{"formula": "the reaction H2O* → OH* + H* on Mo(110) precovered with 1.8 CH2CHCHCH2 per nm²", "case": "1.12 nm² cell", "xc": "harmonic transition-state theory on r2SCAN+rVV10//rev-vdW-DF2", "remark": "the same calculation in rev-vdW-DF2 missed its lab check on clean surfaces' barriers; the layer has a lower arrangement that the search missed", "log10 of the forward rate constant in s⁻¹ (200 °C)": 10.2, "log10 of the forward rate constant in s⁻¹ (300 °C)": 10.5, "log10 of the forward rate constant in s⁻¹ (400 °C)": 10.8, "log10 of the backward rate constant in s⁻¹ (300 °C, per site at unit coverages)": -4.4}
{"formula": "gaseous GaMe2(dmae)", "case": "name: (2-dimethylaminoethoxo)dimethylgallium", "xc": "binary-encounter-Bethe (BEB) theory on G0W0 levels//ωB97X-D3(BJ)", "remark": "not checked against measurements", "total electron-impact ionization cross section at 10 eV [Å²]": 0.218, "total electron-impact ionization cross section at 12 eV [Å²]": 1.08, "total electron-impact ionization cross section at 15 eV [Å²]": 3.32, "total electron-impact ionization cross section at 20 eV [Å²]": 8.68, "total electron-impact ionization cross section at 30 eV [Å²]": 16.6, "total electron-impact ionization cross section at 50 eV [Å²]": 23.3}